Simulation summary

Within DD-r²SCAN, the K_i-C_O associate in alpha-quartz SiO2 (spin state with total moment 2 μB for defect charge +1 and 1 μB for defect charge 0, metastable form of the defect at charge +1) (remark: such values missed their lab check) is found to have an E(q = +1, R_eq of q = 0) − E(q = +1, R_eq of q = +1) of 2.65 eV and an E(q = 0, R_eq of q = +1) − E(q = 0, R_eq of q = 0) of 1.37 eV.
The V_Ga-Mg_Ga associate in β-Ga2O3 (on Ga bonded to 4 O at 1.84 Å on average and Ga bonded to 4 O at 1.84 Å on average, magnetization 2 μB per cell at charge +2 and 1 μB per cell at charge +1) was studied in DD-r²SCAN (remark: the same atoms are lower as another defect; such values missed their lab check), where its E(q = +2, R_eq of q = +1) − E(q = +2, R_eq of q = +2) equals 1.39 eV, its Huang–Rhys factor in charge state +2, starting from the geometry of charge state +1 equals 34, its effective phonon energy ħΩ in charge state +2, along the +2/+1 configuration coordinate equals 36 meV, its E(q = +1, R_eq of q = +2) − E(q = +1, R_eq of q = +1) equals 1.50 eV, its Huang–Rhys factor in charge state +1, starting from the geometry of charge state +2 equals 34 and its effective phonon energy ħΩ in charge state +1, along the +2/+1 configuration coordinate equals 40 meV.
A vacancy of Hf next to a vacancy of O in monoclinic HfO2 in P21/c (on the O site with 3 Hf neighbours at a mean 2.08 Å, net spin 0 μB at charge -2 and 1 μB at charge -3, in a metastable form at charge -3) was studied in HISS (remark: from an extrapolated curve; such values missed their lab check), where its E(q = -3, R_eq of q = -2) − E(q = -3, R_eq of q = -3) equals 1.47 eV and its Huang–Rhys factor in charge state -3, starting from the geometry of charge state -2 equals 47.
The P_C-As_Si associate in 4H-SiC (hk pair with h on the C sublattice and k on the Si sublattice, net magnetic moment 1 μB when the charge is +1 and 0 μB when it is 0) was studied in r2SCAN meta-GGA (remark: one charge is never the lowest (negative U); the same atoms are lower as another defect; such values missed their lab check), where its E(q = +1, R_eq of q = 0) − E(q = +1, R_eq of q = +1) equals 0.64 eV, its Huang–Rhys factor in charge state +1, starting from the geometry of charge state 0 equals 19, its effective phonon energy ħΩ in charge state +1, along the +1/0 configuration coordinate equals 30 meV, its E(q = 0, R_eq of q = +1) − E(q = 0, R_eq of q = 0) equals 0.49 eV, its Huang–Rhys factor in charge state 0, starting from the geometry of charge state +1 equals 13 and its effective phonon energy ħΩ in charge state 0, along the +1/0 configuration coordinate equals 32 meV.